When CaLa₃P₄ (Pm-3m) is calculated with r2SCAN+rVV10, the ε2 at 3 eV excluding the intraband (Drude) term is 5.2 and the ε2 at 5 eV excluding the intraband (Drude) term is 7.1. When Ni₂TiO₄ (Fd-3m) is calculated with r2SCAN+U, the pressure coefficient of the band gap dE_g/dP is -4.6 meV/GPa, the theoretical band gap volume deformation potential is 0.91 eV, the theoretical rate of change of the minimum vertical gap with the natural logarithm of volume is 0.42 eV, the logarithmic volume derivative of the magnetic moment is 0.00 and the modulus of hydrostatic compression is 196 GPa. When Yb₂NiRuO₆ (C2/m) is calculated with r2SCAN+U, the Fermi-level DOS including spin-orbit effects is 0.95 per eV per atom. We ran HSE06 hybrid DFT on Na₃Ac₃US₈ (R-3m) and found that its theoretical band gap Eg is 2.7 eV. We ran r2SCAN meta-GGA on Ca₄CrN₄ (Pnma) and found that its b-axis hole effective mass is 0.86 m_0, its c-axis hole mass mh,c is 5.7 m_0 and its a-axis hole effective mass is 14 m_0. When Pd₄CuSb₂ (P4/mmm) is calculated with r2SCAN meta-GGA, the bare conduction-electron plasma energy Ep is 6.61 eV, the minimum Drude plasma frequency over polarization directions is 6.09 eV, the lowest plasmon frequency is 12.88 eV, the −ε1/ε2 at 633 nm is 0.80, the percentage of solar radiation absorbed by an opaque slab is 33 % and the visible light transmittance of a 10 nm film is 54 %. When LaCu₃S₃ (P-31m) is calculated with r2SCAN meta-GGA, the EFG tensor eigenvalue Vzz for La is -3.72 ×10²¹ V/m², the asymmetry parameter of the electric field gradient at La is 0.00, the absolute value of eQV_zz/h at the lanthanum nucleus is 18.6 MHz, the position of the highest-frequency peak in the lanthanum NQR spectrum is 3.98 MHz, the EFG tensor eigenvalue Vzz for Cu is 1.92 ×10²¹ V/m² and the asymmetry parameter of the electric field gradient at Cu is 0.04. We ran r2SCAN meta-GGA on TaCrMnGa (F-43m) and found that its unscreened plasma frequency is 0.56 eV, its root mean square (RMS) electron velocity on the Fermi surface is 2.91 ×10⁵ m/s, its electrical resistivity times electron MFP is 507 ×10⁻¹⁶ Ω m² and its transport spin polarization is -68 %. We ran r2SCAN meta-GGA on BaSr2RuO6 (P21/c) and found that its absolute value of eQV_zz/h at the strontium nucleus is 44.2 MHz, its position of the highest-frequency peak in the strontium NQR spectrum is 6.87 MHz, its EFG tensor eigenvalue Vzz for Ru is -11.7 ×10²¹ V/m², its asymmetry parameter of the electric field gradient at Ru is 0.16, its absolute value of eQV_zz/h at the ruthenium nucleus is 130 MHz and its position of the highest-frequency peak in the ruthenium NQR spectrum is 38.7 MHz. We ran r2SCAN meta-GGA on cubic double perovskite Sr₂MgTeO₆ (Fm-3m) and found that its conduction-band effective mass is 0.41 m_0. We ran r2SCAN meta-GGA on ScNi₄In (F-43m) and found that its bare conduction-electron plasma energy Ep is 3.51 eV, its lowest plasmon frequency is 13.73 eV, its −ε1/ε2 at 633 nm is 0.35, its percentage of solar radiation absorbed by an opaque slab is 38 %, its visible light transmittance of a 10 nm film is 30 % and its avg. Im ε_inter for λ from 800 to 2500 nm is 53. We ran r2SCAN meta-GGA on Ti₃Co₂Ir (P-3m1) and found that its NN Ti–Co separation is 2.56 Å and its NN Ti–Ir separation is 2.62 Å. When Ba₃Cu₄P₄ (P-3m1) is calculated with r2SCAN meta-GGA, the mean Ba Bader volume is 25.9 Å3, the mean Cu Bader volume is 15.7 Å3 and the mean P Bader volume is 25.1 Å3. We ran r2SCAN meta-GGA on C₆H₃ONCl₄ (P-1) and found that its r2SCAN-calculated gap in the absence of spin-orbit effects is 2.40 eV. When the Mössbauer hyperfine parameters of 193Ir in CaIrGaAl₃ (Pmma) is calculated with r2SCAN meta-GGA, the Ir isomer shift relative to Ir metal is 0.82 mm/s. We ran HSE06 hybrid DFT on AuAlO2 (R-3m) and found that its theoretical band gap Eg is 1.7 eV.